LDA predicts that a bilayer of GaSe-type GaInTe2 (Te-Ga-In-Te from the bottom) in AbbA CaaC stacking (anion positions in capital letters, lowest atomic plane first) (remark: not checked against measurements) has a VB edge position relative to E_vac on the upper side of -5.179 eV and a CBM vs. vacuum (top surface) of -4.416 eV.
DD-PBE0 on HSE06 geometries predicts that the Ca-Ga pair (Ca_{Ga}–Ga_{i}) in monoclinic Ga2O3 (charge +1, spin 1/2, on the Ga site with 6 O at a mean 2.00 Å, about C1 symmetry, nucleus: Ga with 4 O at 1.82 to 2.12 Å and 1 Ga at 2.47 Å, part of the defect and with the most spin) (remark: this charge is never the stable one; the isotropic part lacks core polarization) has a gallium-69 contact hyperfine constant of 2147 MHz and an axial hyperfine coupling constant b of ⁶⁹Ga (with A∥ = a + 2b) of 74.7 MHz.
harmonic transition-state theory on optB88-vdW//rev-vdW-DF2 gives the reaction Rh(EtCp)(cod)* → Rh(cod)* + (EtCp)* on Rh(211) (cod: 1,5-cyclooctadiene) (remark: the same calculation in rev-vdW-DF2 missed its lab check on barriers; an adsorbate's ring lies on the surface, and has nearly left its metal; the barrier may be far too high, as the path may not begin at the reactant's lowest pose) a log10(kf/s⁻¹) at 200 °C of 8.6, a log10(kf/s⁻¹) at 300 °C of 9.4 and a log10(kf/s⁻¹) at 400 °C of 10.0.
r2SCAN gives an O atom (bonded to 2 In and 2 Zn; 3.84 Å from the defect) at an O vacancy (charge 0; the missing O was bonded to 1 In, 1 Ga and 2 Zn; nearest metals Zn at 1.8 Å, In at 1.9 Å, Zn at 1.9 Å, Ga at 2.5 Å and Zn at 3.4 Å) in amorphous mixed oxide of indium, gallium and zinc in the atomic proportions 1:1:2 (remark: such values missed their lab check; a learned potential made the glass) a ¹⁷O C_Q of -1.21 MHz and a η (EFG) of 0.80.